Calculated properties

With RPBE//r2SCAN+rVV10, we obtain for the reaction Al* + 3 F* + 3 HCl(g) → Al vacancy + AlCl3(g) + 3 HF(g) at a top Al atom (originally bonded to 3 F and 3 O) on F-terminated α-Al2O3(0001) (10.2 F/nm²) (in a rebuilt form of the surface, 1.37 nm² cell) (remark: r2SCAN+rVV10 missed its lab check on which materials etch; the starting site has a lower form; the surface has many rebuilt forms, and lower ones may exist) an energy of the overall reaction per atom removed of 3.46 eV.
Calculations on the reaction Zr* + 4 F* + 2 H(Me2amd)(g) → ZrF2(Me2amd)2(g) + 2 HF(g) (Me2amd = N,N'-dimethylacetamidinate) at the added Zr atom (originally bonded to 6 F) on β-ZrF4(100) + 1 ZrF4 unit (1.54 nm² cell) with r2SCAN+rVV10 (remark: this method missed its lab check on which materials etch) yield an energy of the overall reaction per atom removed of 2.86 eV.
Calculations on the reaction Hf* + 4 Cl* + 3 Hhfac(g) → Hf vacancy + HfCl(hfac)3(g) + 3 HCl(g) at a top Hf atom (originally bonded to 4 O and 3 Cl) on chlorinated monoclinic HfO2(-111), with 9.2 Cl per nm² (1.31 nm² cell) with rev-vdW-DF2//r2SCAN+rVV10 (remark: r2SCAN+rVV10 missed its lab check on which materials etch; includes the strain of a crowded layer; may include a rearrangement of the surface) yield an energy of the overall reaction per atom removed of -0.02 eV.
With RPBE//r2SCAN+rVV10, we obtain for the reaction Zr* + 4 F* + 4 Hacac(g) → Zr vacancy + Zr(acac)4(g) + 4 HF(g) at a top Zr atom (originally bonded to 6 F) on (100) surface of β-ZrF4 (1.54 nm² cell) (remark: r2SCAN+rVV10 missed its lab check on which materials etch) an energy of the overall reaction per atom removed of 2.63 eV.
Calculations on the reaction Al* + 3 F* + SiBr4(g) → AlF2Br(g) + SiFBr3(g) at the added Al atom (originally bonded to 5 F) on α-AlF3(01-12) with one added AlF3 unit (1.92 nm² cell) with r2SCAN+rVV10 (remark: this method missed its lab check on which materials etch) yield an energy of the overall reaction per atom removed of 3.18 eV.
With ωB97M-V//r2SCAN+rVV10, we obtain for the reaction Hf* + 4 F* + 3 HBr(g) → HfFBr3(g) + 3 HF(g) at the added Hf atom (originally bonded to 6 F) on HfF4 (100) with one HfF4 unit added (1.52 nm² cell) (remark: r2SCAN+rVV10 missed its lab check on which materials etch) an energy of the overall reaction per atom removed of 2.73 eV.